Calculated properties

Pb2Be2AsP3 (R3m) was studied in DFT (PBEsol) (remark: doubtful: the cell and its end members may not have kept one structure), where its enthalpy of mixing ΔH_mix from the R3m end members BePbAs2 and BePbP2 equals 11.49 meV/atom. Within r2SCAN meta-GGA, PbBeAsP (R3m) (remark: doubtful: the cell and its end members may not have kept one structure) is found to have an enthalpy of mixing ΔH_mix from the R3m end members BePbAs2 and BePbP2 of 23.82 meV/atom.